DFT results

Formula & Symmetry & Case & Method & Relative volume change [%] \\
\hline
CoAl$_{2}$ & P$\bar{3}$m1 & at 2 GPa & DFT (PBEsol) & -1.538 \\
ScCdInO$_{4}$ & R3m & at 2.5 GPa & DFT (PBEsol) & -1.629 \\
ReSTe & P$\bar{6}$m2 & at 2 GPa & PBE+D3(BJ) & -3.592 \\
Sr$_{2}$PtTeO$_{6}$ & I4/m & at 4 GPa & DFT (PBE) & -2.640 \\
Ga2TeSe & P3m1 & at 6 GPa & r2SCAN+D3(BJ) & -12.69 \\
AlB$_{5}$P$_{6}$ & P$\bar{6}$2m & at 2 GPa & PBE+D3(BJ) & -5.404 \\
Nb$_{2}$CSi & R$\bar{3}$m & at 5 GPa & DFT (PBE) & -2.505 \\
CdSnO2 & P4/nmm & at 3 GPa & rev-vdW-DF2 & -6.717 \\
K$_{2}$ZrWO$_{6}$ & P4/mmm & at 3 GPa & r2SCAN meta-GGA & -1.714 \\
rutile hafnia & - & at 3 GPa & DFT (PBE) & -1.377 \\
Sc$_{3}$InN$_{4}$ & R$\bar{3}$m & at 15 GPa & DFT (PBEsol) & -6.182 \\
Ti3V2CN4 & R3m & at 3 GPa & DFT (PBEsol) & -0.943 \\
eskolaite (chromium(III) oxide) & - & at 5 GPa & DFT (PBE) & -2.257 \\
Ni$_{2}$AsSb & P$\bar{6}$m2 & at 6 GPa & DFT (PBEsol) & -3.808 \\
LuPb2AsO6 & P4/mmm & at 15 GPa & r2SCAN meta-GGA & -8.168 \\
PbZrN2 & P3m1 & at 1.5 GPa & PBE+D3(BJ) & -3.484 \\